At the N12 level, orthorhombic GaFeMn in Pnma shows a magnetic moment of 1.62 μB per atom.

According to DFT-LDA, tetragonal TaScBa<sub>2</sub>O<sub>6</sub> in P4/mmm has a volume of 13.4 Å³ per atom.

According to r2SCAN meta-GGA, orthorhombic Pb<sub>4</sub>CaBa in Pnma ((010) in-plane biaxial strain of +3%) has a lattice constant a of 9.804 Å, a lattice constant b of 7.092 Å, a lattice constant c of 12.15 Å, a density of 7.911 g/cm³, a mean distance to the nearest neighbour of 3.259 Å and a shortest distance from Ca to its first shell of neighbours of 3.225 Å.

At the HSE06 hybrid DFT level, monoclinic In<sub>5</sub>Br<sub>4</sub>I in C2/m (+3.6% [001]/[010] shear strain) shows a calculated band gap of 1.73 eV.

At the SevenNet-l3i5 (machine-learned potential) level, triclinic SnCaCs<sub>2</sub>O<sub>4</sub> in P-1 (atomic ordering with P-1 symmetry) shows a bulk modulus of 70 GPa.

According to rev-vdW-DF2, monoclinic C<sub>5</sub>H<sub>11</sub>NO<sub>5</sub> in Cc (under an applied pressure of 2 GPa) has a calculated smallest direct gap of 4.996 eV.

At the GGA-PBEsol level, hexagonal Ga<sub>4</sub>Pt<sub>6</sub>CaSr in P6/mmm shows a formation energy of -0.87 eV per atom.

At the TPSS level, Y5InN6 in P2/m shows a volume of 14.4 Å³ per atom.

At the rev-vdW-DF2 level, ZrMoSnS6 in P3m1 shows a formation energy of -0.92 eV per atom.

At the optPBE-vdW level, trigonal Ta<sub>3</sub>Ti<sub>3</sub>C<sub>4</sub> in P3m1 shows a volume of 13.0 Å³ per atom.

According to WC, tetragonal LaSr<sub>5</sub> in P4/mmm has a density of states within about 0.2 eV of the Fermi level of 1.394 states/eV per atom.

At the RPA@r²SCAN level, cubic SnH<sub>4</sub> (stannane) in I-43m shows a formation energy of 0.28 eV per atom.

As measured, MgLa (Pm-3m) has a formation enthalpy of -17.991 kJ/mol (298 K). At the optB88-vdW level, B2 MgLa in Pm-3m shows a formation energy of -0.10 eV per atom.

At the SCAN level, cubic MnTlBr<sub>3</sub> in Pm-3m (in the TlMnCl<sub>3</sub> lattice) shows a largest spin moment on one atom of 4.300 μB.

At the HSE06 hybrid DFT level, rhombohedral AuCa<sub>2</sub>P in R3m shows an elastic constant C13 of 21.56 GPa, an elastic constant C33 of 55.58 GPa, an elastic constant C44 of 14.80 GPa, a Poisson's ratio (Hill average) of 0.290, a longitudinal speed of sound in a polycrystal of 3.629 km/s and a transverse speed of sound in a polycrystal of 1.972 km/s.

At the GGA-PBEsol level, tetragonal SnIn<sub>4</sub>Ca<sub>5</sub> in P4/mmm shows a density of states within about 0.2 eV of the Fermi level of 0.479 states/eV per atom.

According to PBEsol+DMFT, monoclinic RhIrMn<sub>3</sub>Se<sub>8</sub> in Cm (under an applied pressure of 4 GPa) (remark: not the ground state) has a calculated band gap of 0.00 eV.

According to GGA-PBEsol, tetragonal Sn<sub>3</sub>Cr in I4/mmm has a lowest optical phonon at the zone centre (negative if imaginary) of 35.90 cm⁻¹.

According to r2SCAN meta-GGA, RbKZnS in F-43m has a bulk modulus of 20 GPa.

At the GGA-PBEsol level, trigonal AlRuCo in P3m1 (in the CoAgAl lattice) shows an elastic constant C13 of 51.72 GPa, an elastic constant C33 of 182.3 GPa, an elastic constant C44 of 62.96 GPa, a largest spin moment on one atom of 1.817 μB, a Poisson's ratio (Hill average) of 0.242 and a longitudinal speed of sound in a polycrystal of 5.303 km/s.

According to HSE06 hybrid DFT, rhombohedral ZnPt<sub>4</sub>Ta<sub>2</sub>Mg in R-3m has a density of states within about 0.2 eV of the Fermi level of 0.451 states/eV per atom.

At the GW (G0W0@r²SCAN) level, a sheet of HfZrTi2Se8 (-0.5% uniaxial strain in its plane, at right angles to a shortest lattice vector) shows a calculated band gap of 0.93 eV.

According to DFT-LDA, monoclinic Al<sub>2</sub>Te<sub>2</sub>ClBr in Cm has an electron effective mass of 0.37 electron masses.

According to GAM, orthorhombic Cu<sub>5</sub>AuAg<sub>2</sub> in Imma has a calculated band gap of 0.00 eV.